Simulation summary

## AgCrTiSe4 [Ima2]
DFT (r2SCAN) results
theoretical density: 5.55 g/cm^3

## borcarite Ca4Mg[B4O6(OH)6](CO3)2
r²SCAN+rVV10 results
theoretical density: 2.82 g/cm^3
experiment: density 2.77 g/cm³ (borcarite)